Simulation summary

DD-PBE0 on HSE06 geometries run on α-Al2O3 (space group R-3c, #167), (H_i–Mg_Al) defect complex, charge state +1, total spin 1/2, approximate point group C1 (remark: this charge is never the stable one) finished: total net spin on aluminum atoms = -0.02 electrons, total net spin on hydrogen atoms = 0.00 electrons, total net spin on magnesium atoms = 0.00 electrons, total net spin on oxygen atoms = 1.02 electrons